Simulation summary

Crystal, Space group, System, Functional, Remark, Result
calcium lanthanum nitride Ca7LaN3, P3m1, -, r2SCAN+rVV10, -, exfoliation energy 80.1 meV/Å^2; energy of exfoliation 336 meV/atom; exfoliation energy relative to a lower-energy bulk stacking 82.7 meV/Å^2; monolayer DOS at EF 0.50 per eV per atom; electrostatic potential step across the monolayer 0.02 eV
perovskite LaInO3, -, missing In atom, r2SCAN with HSE06 band edges, -, unpaired-spin count for q = +3 0.00; unpaired-spin count for q = +2 1; unpaired-spin count for q = +1 0.00; unpaired-spin count for q = -2 1; unpaired-spin count for q = -3 0.00
MgGa2SiN4, I-42m, "V on Mg's site, in the growth that favours it most", r2SCAN with HSE06 band edges, -, energy of formation for net charge +3 with the electron chemical potential at the VBM -3.14 eV; energy of formation for net charge +2 with the electron chemical potential at the VBM -2.78 eV; energy of formation for net charge +1 with the electron chemical potential at the VBM -1.33 eV; energy of formation for net charge 0 with the electron chemical potential at the VBM 2.02 eV; energy of formation for net charge -1 with the electron chemical potential at the VBM 6.44 eV
zinc-blende GaAs, F-43m, "Cd on Ga's site, in the growth that favours it most", r2SCAN with HSE06 band edges, -, energy of formation for net charge 0 with the electron chemical potential at the VBM 0.98 eV; energy of formation for net charge -1 with the electron chemical potential at the VBM 1.01 eV
baddeleyite TiO2, -, vanadium atom occupying a Ti lattice site, r2SCAN with HSE06 band edges, -, (0/+) thermodynamic transition level above the valence band edge 1.98 eV; (0/+) thermodynamic transition level below the conduction band edge 1.86 eV; (−/0) thermodynamic transition level above the valence band edge 2.57 eV; (−/0) thermodynamic transition level below the conduction band edge 1.27 eV
GeSi2As3, C2/m, "missing Si atom, Wyckoff site 4i, x = 0.26, y = 0, z = 0.71", r2SCAN+rVV10 with HSE06 band edges, further charges may be stable, unpaired-spin count for q = 0 0.00; unpaired-spin count for q = -1 1; unpaired-spin count for q = -2 0.00
barium zinc chloride BaZnCl4, Pbcn, "(001)-oriented surface, outermost layer Cl, subsurface Cl and BaZn", r2SCAN+rVV10, -, outward relaxation of surface Cl atoms relative to the slab center 0.04 Å
Ca2ZnN2, I4/mmm, C on N's site, r2SCAN with HSE06 band edges, -, "zero-phonon line energy E_ZPL for capture of a hole by the defect with charge -1 1.00 eV; Franck-Condon shift dFC for capture of a hole by a center of charge -1 0.35 eV; ⟨ħω⟩ (h⁺ capture, initial q = -1) 49 meV; lower bound on the Huang–Rhys factor S for hole capture in charge state -1 7.2; classical barrier ΔEb for non-radiative hole capture in the -1 charge state 0.30 eV; photoluminescence peak energy for radiative recombination of a valence-band hole with the defect in charge state -1 0.65 eV"